Calculations on a 3-atom aluminum nucleus on the clean TiN(100) surface (without surface reaction) with r2SCAN+rVV10 (remark: this method missed its lab check) yield an energy of the heaped or upright form less the flat-lying form of 1.17 eV. Calculations on Rh_4 cluster on the clean m-HfO2(-111) surface (without surface reaction) with PBEsol (remark: the same calculation in r2SCAN+rVV10 missed its lab check) yield an energy of the heaped or upright form less the flat-lying form of -0.82 eV. Calculations on adsorbed Al cluster of size n = 4 on W(110) (without surface reaction) with RPBE (remark: the same calculation in r2SCAN+rVV10 missed its lab check) yield an energy of the heaped or upright form less the flat-lying form of 1.30 eV. With PBEsol, we obtain for 4-atom In cluster on H-passivated Si(111) with one H per surface Si atom (without surface reaction) (remark: the same calculation in r2SCAN+rVV10 missed its lab check; a larger cell may hold a lower, longer shape; rests on an intact structure that is metastable against reacting with the surface) an energy of the heaped or upright form less the flat-lying form of 0.09 eV. With r2SCAN+rVV10, we obtain for Ag_4 cluster on monolayer MoS2 (without surface reaction) (remark: this method missed its lab check) an energy of the heaped or upright form less the flat-lying form of -0.15 eV. Calculations on adsorbed W cluster of size n = 5 on Ta(110) (without surface reaction) with r2SCAN+rVV10 (remark: this method missed its lab check) yield an energy of the heaped or upright form less the flat-lying form of 1.45 eV. Calculations on adsorbed Ta cluster of size n = 5 on Ir(111) (without surface reaction) with PBEsol (remark: the same calculation in r2SCAN+rVV10 missed its lab check) yield an energy of the heaped or upright form less the flat-lying form of 0.99 eV. With PBEsol, we obtain for a cluster of 4 Cu atoms on the 2×1-reconstructed Ge(100) surface with one H adsorbed on each dimer atom (without surface reaction) (remark: the same calculation in r2SCAN+rVV10 missed its lab check; may include a change of the surface itself; an atom lies within the surface; rests on an intact structure that is metastable against reacting with the surface; the flat form isn't level) an energy of the heaped or upright form less the flat-lying form of 0.10 eV. Calculations on a 2-atom W cluster on α-cristobalite SiO2(101) with 4.9 Si-CH3 per nm² (unreacted with the surface) with HSE06+D3(BJ)//r2SCAN+rVV10 (remark: the same calculation in r2SCAN+rVV10 missed its lab check) yield an energy of the heaped or upright form less the flat-lying form of -0.09 eV. Calculations on Ni_6 adsorbed on pristine β-Mo2N(001) (without surface reaction) with r2SCAN+rVV10 (remark: this method missed its lab check; the slab's magnetism may be an artefact) yield an energy of the heaped or upright form less the flat-lying form of 0.83 eV. Calculations on a 5-atom platinum nucleus on the clean AlN(10-10) surface (without surface reaction) with r2SCAN+rVV10 (remark: this method missed its lab check; a larger cell may hold a lower, longer shape) yield an energy of the heaped or upright form less the flat-lying form of 0.23 eV. With PBEsol, we obtain for a 2-atom Cu cluster on monolayer MoSe2 (unreacted with the surface) (remark: the same calculation in r2SCAN+rVV10 missed its lab check) an energy of the heaped or upright form less the flat-lying form of 0.03 eV. With PBEsol, we obtain for adsorbed Ru cluster of size n = 5 on Ag(111) (without surface reaction) (remark: the same calculation in r2SCAN+rVV10 missed its lab check; its magnetic state differs between methods) an energy of the heaped or upright form less the flat-lying form of -0.43 eV. With r2SCAN+rVV10, we obtain for a 5-atom Pt cluster on Cu(100) (unreacted with the surface) (remark: this method missed its lab check; a larger cell may hold a lower, longer shape) an energy of the heaped or upright form less the flat-lying form of 1.59 eV. With r2SCAN+rVV10, we obtain for a 6-atom molybdenum nucleus on the clean ZrN(100) surface (without surface reaction) (remark: this method missed its lab check; the program warned about an electronic state) an energy of the heaped or upright form less the flat-lying form of -0.20 eV. Calculations on a 3-atom Mo cluster on fluorinated α-Al2O3(0001), with 15.3 bridging F per nm² (unreacted with the surface) with r2SCAN+rVV10 (remark: this method missed its lab check; the flat form isn't level) yield an energy of the heaped or upright form less the flat-lying form of -0.02 eV. Calculations on a 2-atom cobalt nucleus on the clean MgO(100) surface (without surface reaction) with rev-vdW-DF2 (remark: the same calculation in r2SCAN+rVV10 missed its lab check) yield an energy of the heaped or upright form less the flat-lying form of 0.25 eV. Calculations on Au_2 cluster on monolayer WSe2 (without surface reaction) with rev-vdW-DF2 (remark: the same calculation in r2SCAN+rVV10 missed its lab check) yield an energy of the heaped or upright form less the flat-lying form of -0.36 eV. With PBEsol, we obtain for a 4-atom rhodium nucleus on the clean TiC(100) surface (without surface reaction) (remark: the same calculation in r2SCAN+rVV10 missed its lab check; rests on an intact structure that is metastable against reacting with the surface) an energy of the heaped or upright form less the flat-lying form of 1.51 eV. Calculations on adsorbed Rh cluster of size n = 5 on Ru(0001) (without surface reaction) with PBEsol (remark: the same calculation in r2SCAN+rVV10 missed its lab check) yield an energy of the heaped or upright form less the flat-lying form of 1.57 eV. Calculations on a supported Ru_6 cluster on bare α-MoO3(010) (without surface reaction) with PBEsol (remark: the same calculation in r2SCAN+rVV10 missed its lab check) yield an energy of the heaped or upright form less the flat-lying form of -0.35 eV. Calculations on adsorbed Ir cluster of size n = 5 on Rh(111) (without surface reaction) with r2SCAN+rVV10 (remark: this method missed its lab check; the program warned about an electronic state; the slab's magnetism may be an artefact) yield an energy of the heaped or upright form less the flat-lying form of 0.70 eV. With RPBE, we obtain for a 6-atom Sb cluster on Mo(110) (unreacted with the surface) (remark: the same calculation in r2SCAN+rVV10 missed its lab check) an energy of the heaped or upright form less the flat-lying form of 3.84 eV. Calculations on a 4-atom Au cluster on bare TaC(100) (unreacted with the surface) with PBEsol (remark: the same calculation in r2SCAN+rVV10 missed its lab check; a larger cell may hold a lower, longer shape) yield an energy of the heaped or upright form less the flat-lying form of 0.20 eV.